First-principles data

1. Al2CuRu (#225): PBEsol+DMFT largest paramagnetic-state d-shell local moment at long times 0.068 Bohr magnetons, largest instantaneous d-shell magnetic moment 1.351 Bohr magnetons, quasiparticle mass enhancement factor m*/m_b 1.094
2. BaTiN2 (I-42d), at 10 GPa: PBEsol+DMFT largest paramagnetic-state d-shell local moment at long times 0.000 Bohr magnetons, largest instantaneous d-shell magnetic moment 1.382 Bohr magnetons
3. MnCo4Fe (#191): PBEsol+DMFT largest paramagnetic-state d-shell local moment at long times 1.655 Bohr magnetons, largest instantaneous d-shell magnetic moment 2.652 Bohr magnetons, quasiparticle mass enhancement factor m*/m_b 2.126
4. Ti4O (#221): PBEsol+DMFT largest paramagnetic-state d-shell local moment at long times 0.193 Bohr magnetons, largest instantaneous d-shell magnetic moment 1.691 Bohr magnetons, quasiparticle mass enhancement factor m*/m_b 1.245